DFT results

Calculations on RhBi<sub>16</sub>Ge<sub>16</sub>Te<sub>47</sub> (No. 1) with r2SCAN+rVV10 yield a density of 6.61 g/cm³, a decomposition energy (negative if stable) of 39 meV per atom, an E<sub>coh</sub> per atom of 3.03 eV atom⁻¹ and a DOS at E<sub>F</sub> of 0.13 per eV per atom.
With r²SCAN, we obtain for Os<sub>2</sub>HfSc (No. 225) a density of 15.02 g/cm³, a decomposition energy (negative if stable) of 11 meV per atom, an E<sub>coh</sub> per atom of 7.27 eV atom⁻¹ and a DOS at E<sub>F</sub> of 0.58 per eV per atom.
Calculations on Ga<sub>2</sub>BaB<sub>2</sub>O<sub>7</sub> (No. 63) with r²SCAN yield a density of 4.59 g/cm³, a decomposition energy (negative if stable) of -7 meV per atom and an E<sub>coh</sub> per atom of 5.90 eV atom⁻¹.
With r²SCAN, we obtain for TiZn3Ga3 (Cmmm) a density of 7.11 g/cm³, a decomposition energy (negative if stable) of 83 meV per atom, an E<sub>coh</sub> per atom of 2.67 eV atom⁻¹ and a DOS at E<sub>F</sub> of 0.43 per eV per atom.
With r²SCAN, we obtain for IrCo<sub>3</sub>Sc<sub>2</sub> (No. 194) a density of 8.84 g/cm³, a decomposition energy (negative if stable) of 26 meV per atom, an E<sub>coh</sub> per atom of 5.38 eV atom⁻¹ and a DOS at E<sub>F</sub> of 0.49 per eV per atom.
With r²SCAN, we obtain for GaLuGe<sub>2</sub> (No. 123) a density of 8.64 g/cm³, a decomposition energy (negative if stable) of 105 meV per atom, an E<sub>coh</sub> per atom of 4.09 eV atom⁻¹ and a DOS at E<sub>F</sub> of 0.35 per eV per atom.
With r2SCAN+rVV10, we obtain for Be<sub>2</sub>MgSe<sub>3</sub> (No. 9) a density of 3.91 g/cm³, a decomposition energy (negative if stable) of 53 meV per atom and an E<sub>coh</sub> per atom of 4.01 eV atom⁻¹.
With r²SCAN, we obtain for Hf<sub>15</sub>AlN<sub>8</sub> (No. 44) a density of 12.86 g/cm³, a decomposition energy (negative if stable) of 149 meV per atom, an E<sub>coh</sub> per atom of 6.97 eV atom⁻¹ and a DOS at E<sub>F</sub> of 0.39 per eV per atom.
With r²SCAN, we obtain for Chevrel-phase Mo<sub>3</sub>Te<sub>4</sub> a density of 7.17 g/cm³, a decomposition energy (negative if stable) of -42 meV per atom, an E<sub>coh</sub> per atom of 4.01 eV atom⁻¹ and a DOS at E<sub>F</sub> of 0.31 per eV per atom.
Calculations on SnCdCu<sub>2</sub>Se<sub>2</sub>S<sub>2</sub> (No. 5) with r²SCAN yield a density of 5.28 g/cm³, a decomposition energy (negative if stable) of 16 meV per atom and an E<sub>coh</sub> per atom of 3.37 eV atom⁻¹.
Calculations on LaPSe<sub>4</sub> (No. 11) with rev-vdW-DF2 yield a density of 4.74 g/cm³ and a decomposition energy (negative if stable) of 39 meV per atom.
Calculations on GaPt<sub>8</sub> (No. 139) with r²SCAN yield a density of 19.90 g/cm³, a decomposition energy (negative if stable) of 8 meV per atom, an E<sub>coh</sub> per atom of 5.57 eV atom⁻¹ and a DOS at E<sub>F</sub> of 1.00 per eV per atom.
With r²SCAN, we obtain for beta-niobium hemicarbide (No. 162) a density of 7.80 g/cm³, an E<sub>coh</sub> per atom of 7.40 eV atom⁻¹ and a DOS at E<sub>F</sub> of 0.367 per eV per atom. In the lab, Nb2C (hexagonal, P63/mmc) shows a cohesive energy of 8.1 eV per atom (atomization energy from thermochemical data at 298 K). In the lab, Nb2C (phase not stated) shows a density of 7.8 g/cm³.
Calculations on Heusler Ga<sub>2</sub>IrLi with r²SCAN yield a density of 10.27 g/cm³, an E<sub>coh</sub> per atom of 4.13 eV atom⁻¹ and a DOS at E<sub>F</sub> of 0.356 per eV per atom.
Calculations on Hf2Fe3Ir (P63/mmc) with r²SCAN yield a density of 13.36 g/cm³, a decomposition energy (negative if stable) of 38 meV per atom, an E<sub>coh</sub> per atom of 6.08 eV atom⁻¹ and a DOS at E<sub>F</sub> of 0.53 per eV per atom.
Calculations on VPbO<sub>3</sub> (No. 99) with r2SCAN+U yield a density of 7.42 g/cm³ and a decomposition energy (negative if stable) of 15 meV per atom.